{"compound": "VOCl", "space_group": "Pmmn", "method": "r²SCAN+D3(BJ)", "net magnetic moment μ [μB per atom]": 0.7}
{"compound": "CrMn₂Ru", "space_group": "Fm3̄m", "system": "constrained to the CrMn₂Ni lattice", "method": "PBEsol", "remark": "doubtful", "net magnetic moment μ [μB per atom]": 0.9}
{"compound": "Hg₂MnZnS₂Se₂", "space_group": "P1", "system": "ε_biax = +3% in the (001) plane, all other strains zero", "method": "r2SCAN", "net magnetic moment μ [μB per atom]": 0.0}
{"compound": "iron monosilicide (FeSi)", "space_group": "P6₃/mmc", "experimental value": "FeSi (phase not stated): saturation moment per atom = 0.1 μB (5 K, disordered alloy, per Fe atom, magnetisation measurements)", "method": "r2SCAN", "net magnetic moment μ [μB per atom]": 1.0}